HSE06+D3(BJ) predicts that ZnTlF₆ (P1̄) (keeping the HgTlF₆ lattice) has a theoretical band gap E_g of 0.00 eV. HSE gives Sr₂AuAs (R3m) a theoretical band gap E_g of 0.75 eV. HSE predicts that Ba2Mg2SeS3 (Pmm2) (-1% uniaxial strain along [001]) has a theoretical band gap E_g of 3.11 eV. mBEEF gives V₃Re (P4/mmm) a theoretical band gap E_g of 0.00 eV. Experiment gives V3Re (A15, Pm-3n) a band gap of 0 eV (a metal, no gap).